Computed values

- SiH(CH$_3$)$_3$ adsorbed on the Ir(111) surface with 3.1 preadsorbed acetylacetonate ligands per nm², 1.61 nm² cell, acac: acetylacetonate: rev-vdW-DF2 (remark: the layer has a lower arrangement that the search missed; the search may have missed a lower arrangement of the layer) C-Si bond length of the adsorbed species 1.88 Å, Si-H bond length of the adsorbed species 1.50 Å